a-InGaZnO (In:Ga:Zn = 2:1:1), In atom (bonded to 6 O at 2.05 to 2.32 Å), pristine, quenched model 4 by HSE06 on r2SCAN geometries (remark: such values missed their lab check, which had only other elements; a learned potential made the glass) => ¹¹⁵In C_Q 213 MHz
a shorted capacitor of polar (Pca21) Hf0.5Zr0.5O2 (001) between Mo(110) electrodes, 8 cation planes thick, ordered alloy, bcc Mo strained to fit the film, abrupt single-domain model, polarization counted from cubic fluorite, with 1/2 N added for each outermost cation at its top interface, polarized toward the top interface, at the interface that the polarization points toward by r2SCAN+rVV10 (remark: not checked against measurements) => maximum height of the film's O atoms above its outermost cation plane 1.25 Å
gas-phase dissociative electron attachment e⁻ + MeN=CH2 → CH2NCH2 + H⁻, parent molecule: N-methylmethanimine by r2SCAN-D4//ωB97X-D3(BJ) (remark: not checked against measurements) => thermochemical threshold E_th(0 K) 2.76 eV
reaction of [MoO3(OH)]⁻ with H4SiO4 in water to give [MoO3(H3SiO4)]⁻ and H2O, ligand, in any protonation state: silicate by r2SCAN-D4/SMD//B3LYP-D4 with 12 explicit outer waters (remark: not checked against measurements, and ωB97M-V/SMD's mean absolute error on binding constants is 1.8 log units) => log K value for the reaction at 25 °C -0.6
Si(001)-(2×1) with SB steps having rebonded edges and H passivation away from the reaction site, reaction NH3(g) → NH2* + H* (dissociative adsorption) at the two atoms of the upper terrace's last dimer (bare Si and bare Si), 4.73 nm² surface cell by transition-state theory on HSE06-D3(BJ)//r2SCAN+rVV10 (remark: r2SCAN+rVV10 missed its lab check on barriers) => log10 of the rate in s⁻¹ per unoccupied site for gas-phase reactant at 1 Torr crossing the barrier at 800 °C 4.6, log10 of the rate in s⁻¹ per unoccupied site for gas-phase reactant at 1 Torr crossing the barrier at 1000 °C 4.3, log10 of the rate constant in s⁻¹ from the adsorbed state at 400 °C 8.2, log10 of the rate constant in s⁻¹ from the adsorbed state at 600 °C 9.3, log10 of the rate constant in s⁻¹ from the adsorbed state at 800 °C 9.9, log10 of the rate constant in s⁻¹ from the adsorbed state at 1000 °C 10.4
gas-phase dissociative electron attachment e⁻ + ZnCl(Me-amd) → ZnCl⁻ + Me-amd, Me-amd: N,N'-dimethylacetamidinato by B2GP-PLYP-D3(BJ)//ωB97X-D3(BJ) (remark: not checked against measurements) => thermochemical threshold E_th(0 K) 1.73 eV
clean amorphous InGaZnO4 surface after O-to-S exchange at 12.0 sites per nm², reaction O(surface) + H2S(g) → S(surface) + H2O(g), 1.16 nm² surface cell by r2SCAN+rVV10 (remark: not checked against measurements; a rebuilt layer, which a real surface needn't reach; one patch of a glass that a learned potential made; the slab may be too thin) => average ΔE of reaction over the coverage range from zero to the present coverage -0.81 eV, mean ΔE_rxn from 7.7 nm⁻² up to this coverage -0.54 eV
one N atom replacing one O atom in amorphous In-Ga oxide (In:Ga atomic ratio 3:1), O site, original bond lengths 1.91 Å (Ga) and 2.20, 2.21, 2.33 Å (In), Fermi energy at the CBM, relative to ½N2 and ½O2 by HISS (remark: a learned potential made the glass; not checked against measurements, and a related check on crystals missed; a single hole may be bound too weakly; one site in one model) => energy of formation for charge state 0 5.12 eV
NH3(a) → NH2(a) + H(a) on the Co(0001) facet by RPBE//rev-vdW-DF2 (remark: not checked against measurements) => reaction energy with each species adsorbed separately 0.12 eV
hydroxylated (001) surface of monoclinic HfO2 with 7.6 bridging OH groups per nm², band of the O-H stretch of hydrogen-bonded OH bonded to two Hf (2 modes per cell) at the reacting site before the step O-H* + SiMe3(NMe2) → O-SiMe3* + HNMe2, cell area 1.1 nm² by rev-vdW-DF2 (remark: such values missed their lab check in r2SCAN+rVV10) => intensity-weighted band center in the harmonic approximation 3248 cm^-1
bare (110) face of tungsten, reaction Mo(NMe2)4 → C8H23MoN4* + H* (by C-H scission; Mo(NMe2)4 = tetrakis(dimethylamido)molybdenum) at a full inhibitor layer of acetic acid (bound by AcOH → C2H3O2* + ½ H2; 7.4 per nm²), less one molecule per cell,, 1.48 nm² supercell by rev-vdW-DF2//r2SCAN+rVV10 (remark: not checked against measurements; a product has no bond to the surface, and might desorb; the inhibitors move aside, over an unknown barrier) => reaction energy to the adsorbed products, relative to the separated reactants 0.58 eV
C (Fd-3m), O on C's site next to a vacancy of C, charge 0, spin 1, about C3v symmetry, nucleus: C with 4 C at 1.49 to 1.55 Å, 1.49 Å from the atom with the most spin, mean of 3 alike by PBEsol on HSE06 geometries => isotropic ¹³C hyperfine coupling constant -7.47 MHz, ¹³C anisotropic hyperfine parameter b (A∥ = a + 2b) 0.69 MHz, spin density integrated over the atom's Voronoi cell 0.000 electrons
a bilayer of α-In2Se3-type Ga2Se3 (fourfold side down) on α-In2Se3-type Ga2Se3 (fourfold side up) in AcBbA BcCaB stacking, sites lettered from the bottom, anions in capitals by r2SCAN+rVV10 (remark: not checked against measurements) => calculated energy gap 1.25 eV
reaction Ni(tmeda)Cl2* + SiH3* → Ni(tmeda)Cl* + SiH3Cl* on Si-terminated NiSi2(111), tmeda: tetramethylethylenediamine by rev-vdW-DF2 (remark: this method puts whole depositions too far uphill) => reaction energy with each species adsorbed separately -0.88 eV
gas-phase reaction Ti(N(CH3)2)4 + Si(NH2)4 → Ti(NHSi(NH2)3)(N(CH3)2)3 + HN(CH3)2, second reactant: a molecular model of an amino group; surface modeled: silicon nitride by ωB97X-D3(BJ) (remark: the new group bends back onto the metal, which a surface may not allow) => ΔS of reaction at 1 bar and 298 K -3.5 J/(mol K), ΔZPE_rxn 3.8 kJ/mol
metallic silver (No. 225), at the r2SCAN equilibrium geometry by LAK + Boltzmann transport with a constant mean free path (remark: not checked against measurements) => transverse orbital magnetoresistance Δρ/ρ at Bλ = 100 T nm (averaged over three axes) 0.042 %, transverse orbital magnetoresistance Δρ/ρ at Bλ = 1000 T nm (averaged over three axes) 2.1 %, longitudinal Lorentz-force magnetoresistance Δρ/ρ_0 (three-axis mean, B × mean free path = 100 T nm) 0.082 %, longitudinal Lorentz-force magnetoresistance Δρ/ρ_0 (three-axis mean, B × mean free path = 1000 T nm) 4.0 %
an adlayer of atomic N on Mo/N-terminated β-Mo2N(001), 1.08 nm² cell by rev-vdW-DF2 (remark: not checked against measurements; the surface itself rearranges; a forced packing, past saturation) => adsorbate formation energy averaged over the layer, 17.6 nm⁻², with the chemical potential set by N2(g) -0.14 eV
brookite TiO2 with 1 Al for Ti and 1 P for Ti in 8 formula units, minimum-energy configuration among those examined, at zero applied stress by r2SCAN+rVV10 (remark: this method missed its lab check; the brookite cell is partly reconstructed; these methods wrongly put other TiO2 phases below rutile; the brookite cell's phonons weren't tested) => total energy with respect to the rutile phase -51.0 meV per formula unit
GaAs (F-43m) with Te replacing 3.7% of the As atoms (8.1×10²⁰ cm⁻³), periodic dopants in charge state q = 0, undoped lattice parameters from r2SCAN, w/o SOC by TASK on r2SCAN geometries (remark: the same calculation in HSE06 missed its lab check) => Burstein–Moss shift ΔE_BM (undoped host, rigid bands, same electron concentration) 0.763 eV, optical mass m_opt of the unperturbed host bands filled to the same electron concentration 0.214 m_0, unscreened intraband plasma energy ħω_p of the dopant-free host with the Fermi level rigidly shifted to the same electron density 2.29 eV
monoclinic ZrO2 (P21/c), Sb on Zr's site, charge 0, spin 1/2, about C1 symmetry, nucleus: Sb with 6 O at 2.01 to 2.30 Å, part of the defect and with the most spin by HSE06 hybrid DFT (remark: this charge is never the stable one) => f component of the site's PAW-sphere spin magnetisation 0.002 electrons
dissociation of gaseous Ta(CF3)F4⁻ into TaF4 and CF3⁻ by ωB97M-V//ωB97X-D3(BJ) (remark: not checked against measurements) => D(0 K) 2.78 eV
Si0.5Ge0.5(100)-(2×1), with one H on each dimer atom, then modified (added HCl: 3.3 per nm²), recoil ejection of SiCl3 from the surface, kick along the outward normal to the group SiCl3 as a whole, which has 1 Si-Ge bond to the surface and whose Si lies 1.19 Å below the highest atom, 1.22 nm² cell at 0 K by r2SCAN+rVV10 on r2SCAN geometries (remark: not checked against measurements) => ΔE for removal of neutral SiCl3 to infinity (all atoms frozen) 3.05 eV
SiGe (F-43m) with C replacing 1.56% of the Si atoms (3.7×10²⁰ cm⁻³), neutral dopants arranged periodically in an ordered alloy, fixed undoped r2SCAN cell, without spin-orbit interaction by r2SCAN meta-GGA (remark: not checked against measurements) => impurity scattering potential for electrons (rms matrix element times cell volume) at q = 0.57 Å⁻¹ and 0.04 eV from the conduction band edge 8 eV Å³
gaseous HfCl3(NHtBu)⁻, doublet, anion of: (tert-butylamido)trichlorohafnium by ωB97X-D3(BJ) => Hirshfeld charge on Hf 0.38 e, algebraically smallest Hirshfeld charge of an individual chlorine atom -0.36 e, Hirshfeld charge of the most positive chlorine atom -0.34 e, Hirshfeld charge on the tert-butylamido ligand -0.32 e, Hirshfeld spin density on Hf 0.82, Hirshfeld atomic spin population of each Cl 0.04
AuAl (P21/m), off-center C on Au's site, the 2e Au site whose nearest neighbor is Al at 2.61 Å, cell with β = 92° by r2SCAN meta-GGA (remark: a host atom left its site as it relaxed; may depend on the cell's size) => ΔV_rel, 240-site supercell -3.2 Å^3, minimum interatomic distance between the defect atom and Al 1.96 Å, Δr(C), displacement of the defect atom from the site centre 1.28 Å, net atomic charge of the C defect atom from Bader analysis -2.71 e
gas-phase dissociative electron attachment e⁻ + SeEt2 → SeEt + C2H5⁻ by B2GP-PLYP-D3(BJ)//ωB97X-D3(BJ) (remark: not checked against measurements) => thermochemical threshold E_th(0 K) 2.86 eV
initially bare anatase TiO2(101), after replacing 3.4 O per nm² by S, 1.16 nm² surface cell by r2SCAN+rVV10 => ⟨q_Bader⟩, added S, CN_Ti = 2 -0.84 e, mean S-Ti bond length for added sulfur bonded to 2 Ti 2.305 Å
a-InGaZnO (In:Ga:Zn = 5:1:3), In atom (neighbours O at 2.15, 2.16, 2.16, 2.19 and 2.29 Å; nearest metal In at 3.13 Å; 2.47 Å from the defect) at an O vacancy (charge +1; the missing O was bonded to 2 In, 1 Ga and 1 Zn; nearest metals Ga at 2.1 Å, In at 2.2 Å, In at 2.5 Å, Zn at 2.5 Å and In at 3.5 Å) by HSE06 on r2SCAN geometries (remark: a learned potential made the glass; the structure isn't a minimum in HSE06; it may ionize in a larger cell; this form is never the stable one in HSE06) => local s spin magnetization inside the PAW sphere 0.028 electrons, α minus β p-electron population in the atom's PAW sphere 0.016 electrons, on-site d spin population (PAW sphere) 0.005 electrons
gaseous InMe2Cl⁻, doublet, anion of: chlorodimethylindium by ωB97X-D3(BJ) => zero-point energy 1.913 eV
MoCl4 adsorbed on Mo(110) with a precoverage of 10.7 NH nm⁻², surface cell area 1.12 nm² by optB88-vdW//rev-vdW-DF2 (remark: the same calculation in rev-vdW-DF2 missed its lab check on clean surfaces; the layer rearranges into a higher form than its reference, and a lower one may exist; an adsorbed state may be short-lived) => chemisorption or physisorption energy (negative if bound) -2.40 eV
amorphous SiO2 with 4.1 OH per nm², triethylaluminium adsorbed on a full inhibitor layer of (dimethylamino)trimethylsilane (bound by SiMe3(NMe2) + H* → SiC3H9* + C2H7N; 2.8 per nm²), less one molecule per cell,, 1.45 nm² cell, gas at 10 Pa by transition-state theory on ωB97M-V//r2SCAN+rVV10 (remark: not checked against measurements; one patch of a glass that a learned potential made; the slab has a lower form; with estimated vibrations) => log₁₀ of the equilibrium fractional surface coverage of the undissociated molecule at 250 °C, reactions excluded -4.5
O-vacancy defect near the interface between Si4O5N2 and Si(001), 1.3 Å deep in the a-Si4O5N2 layer measured from interface 2, bonded to 2 Si by HSE06 hybrid DFT (remark: one site in one model) => integrated spin density in charge state +2 0.00 Bohr magnetons, d_min(Si–Si) across the vacancy, q = +2 4.11 Å